monoclinic O2Zr, hydrogen at an interstitial site (H_i), charge 0, spin 1/2, about C1 symmetry, nucleus: Zr with 7 O at 2.08 to 2.26 Å, 3.24 Å from the atom with the most spin / r2SCAN on HSE06 geometries (remark: hardly checked against measurements for such a metal; this charge is never the stable one; the orbital term is left out, and may be large; the isotropic part lacks core polarization; in a test radical the isotropic part was over 25% off the all-electron value) / axial ⁹¹Zr hyperfine coupling b (A∥ = a + 2b): -5.43 MHz